## Ni<sub>2</sub>Co<sub>4</sub>FeMn (space group P3m1, trigonal), (0001) in-plane biaxial strain of -1%
DFT-LDA results
mean density of states in a window of roughly ±0.2 eV centred on E<sub>F</sub>: 1.324 states/eV per atom
degree of spin polarisation around E<sub>F</sub>: -14.89 %
maximum local spin moment: 1.921 Bohr magnetons

## ZrCoP<sub>2</sub> (space group P4/nmm, tetragonal), +2% uniaxial deformation along [001]
DFT-LDA results
mean density of states in a window of roughly ±0.2 eV centred on E<sub>F</sub>: 0.615 states/eV per atom

## W2CoNi (space group Pmmm), +0.75% biaxial strain in the (001) plane
revTPSS results
mean density of states in a window of roughly ±0.2 eV centred on E<sub>F</sub>: 0.742 states/eV per atom
mean Fermi speed: 3.683 10⁵ m/s

## Rb2IrF6 (space group P-3m1)
DFT (PBE) results
mean density of states in a window of roughly ±0.2 eV centred on E<sub>F</sub>: 0.806 states/eV per atom
degree of spin polarisation around E<sub>F</sub>: -99.55 %
maximum local spin moment: 0.492 Bohr magnetons

## WNbSe<sub>2</sub>Te<sub>2</sub> (space group P3m1, trigonal), ε<sub>biax</sub> = +3% in the (0001) plane, all other strains zero
optB88-vdW results
mean density of states in a window of roughly ±0.2 eV centred on E<sub>F</sub>: 0.595 states/eV per atom
strain energy: 21.95 meV/atom
mean in-plane stress σ<sub>∥</sub> (positive = tensile): 4.400 GPa

## Ti<sub>5</sub>C<sub>2</sub>N<sub>3</sub> (space group R-3m, rhombohedral)
DFT (PBE) results
mean density of states in a window of roughly ±0.2 eV centred on E<sub>F</sub>: 0.337 states/eV per atom

## vanadium pentoxide (space group I4/mmm, tetragonal), in the Ta<sub>2</sub>O<sub>5</sub> lattice
DFT (PBE) results
mean density of states in a window of roughly ±0.2 eV centred on E<sub>F</sub>: 0.406 states/eV per atom

## ordered Sn<sub>0.125</sub>Si<sub>0.375</sub>Ge<sub>0.5</sub> (space group P3m1, trigonal)
GFN1-xTB (tight binding) results
mean density of states in a window of roughly ±0.2 eV centred on E<sub>F</sub>: 0.056 states/eV per atom

## BiSbTe<sub>3</sub> (space group Cm, monoclinic)
DFT-LDA results
remark: doubtful
mean density of states in a window of roughly ±0.2 eV centred on E<sub>F</sub>: 0.062 states/eV per atom

## PbSi<sub>4</sub>C<sub>4</sub>Sn (space group Imm2, orthorhombic)
r2SCAN+rVV10 results
mean density of states in a window of roughly ±0.2 eV centred on E<sub>F</sub>: 0.156 states/eV per atom

## NiCoSi<sub>4</sub> (space group P4/mmm, tetragonal)
r2SCAN meta-GGA results
mean density of states in a window of roughly ±0.2 eV centred on E<sub>F</sub>: 0.180 states/eV per atom

## ReVSe<sub>4</sub> (space group P-6m2, hexagonal)
DFT-LDA results
mean density of states in a window of roughly ±0.2 eV centred on E<sub>F</sub>: 0.939 states/eV per atom
maximum local spin moment: 0.000 Bohr magnetons

## WGeSi (space group I4mm, tetragonal), [100]–[001] shear strain: +3.38%
LDA (VWN) results
mean density of states in a window of roughly ±0.2 eV centred on E<sub>F</sub>: 0.178 states/eV per atom
mean Fermi speed: 4.887 10⁵ m/s

## MoTiSSe<sub>3</sub> (space group P3m1, trigonal), in the WMoSSe<sub>3</sub> lattice
DFT-LDA results
mean density of states in a window of roughly ±0.2 eV centred on E<sub>F</sub>: 0.249 states/eV per atom

## InCo<sub>2</sub>Sb (space group C2/m, monoclinic)
vdW-DF-C09 results
mean density of states in a window of roughly ±0.2 eV centred on E<sub>F</sub>: 0.769 states/eV per atom

## Ni<sub>3</sub>FeMn<sub>2</sub> (space group Pmmm, orthorhombic)
LAK results
mean density of states in a window of roughly ±0.2 eV centred on E<sub>F</sub>: 0.466 states/eV per atom
degree of spin polarisation around E<sub>F</sub>: -40.74 %
maximum local spin moment: 3.505 Bohr magnetons

## CdSc (space group Pm-3m, cubic), in the ScAg lattice
optB88-vdW results
mean density of states in a window of roughly ±0.2 eV centred on E<sub>F</sub>: 1.096 states/eV per atom
mean Fermi speed: 3.108 10⁵ m/s
Voigt–Reuss–Hill shear modulus: 40.78 GPa
isotropic Young's modulus in the Voigt–Reuss–Hill (VRH) scheme: 108.4 GPa
second-order elastic constant C<sub>11</sub>: 127.5 GPa
second-order elastic constant C<sub>12</sub>: 95.04 GPa

## SrTiNi2As2 (space group R3m), on the lattice of SrTiNi2Sb2
vdW-DF-cx results
mean density of states in a window of roughly ±0.2 eV centred on E<sub>F</sub>: 0.321 states/eV per atom

## TaTiSr<sub>2</sub>O<sub>6</sub> (space group P4/mmm, tetragonal), [110]–[001] shear strain: +4.5%
SCAN results
mean density of states in a window of roughly ±0.2 eV centred on E<sub>F</sub>: 0.203 states/eV per atom

## Hf<sub>4</sub>C<sub>3</sub>N (space group Cmmm, orthorhombic), +3% uniaxial deformation along [100]
DFT (PBE) results
mean density of states in a window of roughly ±0.2 eV centred on E<sub>F</sub>: 0.166 states/eV per atom

## CsCl-type InRh (space group Pm-3m)
DFT (PBEsol) results
mean density of states in a window of roughly ±0.2 eV centred on E<sub>F</sub>: 0.565 states/eV per atom
mean Fermi speed: 4.039 10⁵ m/s

## ordered W<sub>0.5</sub>Mo<sub>0.5</sub>PBr (space group P-6m2, hexagonal), at p = 2 GPa
vdW-DF-cx results
mean density of states in a window of roughly ±0.2 eV centred on E<sub>F</sub>: 0.896 states/eV per atom

## PdPtTe<sub>2</sub>S<sub>2</sub> (space group Pm, monoclinic), (001) in-plane biaxial strain of -0.8%
r2SCAN+D3(BJ) results
mean density of states in a window of roughly ±0.2 eV centred on E<sub>F</sub>: 0.141 states/eV per atom
strain energy: 0.139 meV/atom
mean in-plane stress σ<sub>∥</sub> (positive = tensile): 0.350 GPa

## AlCuAg (space group C2/m, monoclinic), (001) in-plane biaxial strain of -1.5%
r2SCAN meta-GGA results
mean density of states in a window of roughly ±0.2 eV centred on E<sub>F</sub>: 0.234 states/eV per atom
mean in-plane stress σ<sub>∥</sub> (positive = tensile): -1.730 GPa

## ZrVS<sub>2</sub>Te<sub>2</sub> (space group P-6m2, hexagonal), in the WZrS<sub>2</sub>Te<sub>2</sub> lattice
DFT-LDA results
mean density of states in a window of roughly ±0.2 eV centred on E<sub>F</sub>: 0.932 states/eV per atom
maximum local spin moment: 0.000 Bohr magnetons

## HfSnS2Te2, sheet, -1.5% uniaxial strain in its plane, at right angles to a shortest lattice vector
DFT (PBE) results
mean density of states in a window of roughly ±0.2 eV centred on E<sub>F</sub>: 0.252 states/eV per atom

## NiV<sub>6</sub>Si (space group Pm-3, cubic)
PW91 results
mean density of states in a window of roughly ±0.2 eV centred on E<sub>F</sub>: 1.779 states/eV per atom
maximum local spin moment: 0.002 Bohr magnetons

## CrFeAs2 (space group P-3m1)
DFT (PBE) results
mean density of states in a window of roughly ±0.2 eV centred on E<sub>F</sub>: 0.639 states/eV per atom
mean Fermi speed: 3.487 10⁵ m/s
degree of spin polarisation around E<sub>F</sub>: 40.43 %
maximum local spin moment: 2.385 Bohr magnetons

## ordered Sn<sub>0.5</sub>Ge<sub>0.5</sub> (space group P6<sub>3</sub>/mmc, hexagonal)
DFT (PBEsol) results
mean density of states in a window of roughly ±0.2 eV centred on E<sub>F</sub>: 0.518 states/eV per atom

## GaSbSeTe<sub>2</sub> (space group Imm2, orthorhombic), +1% uniaxial deformation along [001]
PBE+D3 results
remark: doubtful
mean density of states in a window of roughly ±0.2 eV centred on E<sub>F</sub>: 0.344 states/eV per atom

## NbRuS<sub>4</sub>, nanosheet
PW91 results
mean density of states in a window of roughly ±0.2 eV centred on E<sub>F</sub>: 0.321 states/eV per atom

## ZnMn<sub>3</sub>N (space group Pm-3m, cubic)
DFT (PBE) results
mean density of states in a window of roughly ±0.2 eV centred on E<sub>F</sub>: 0.765 states/eV per atom
degree of spin polarisation around E<sub>F</sub>: -20.20 %
maximum local spin moment: 1.356 Bohr magnetons
experiment: ordered moment 0.617 μB (cubic, for Mn, 4.2 K, Mn I site)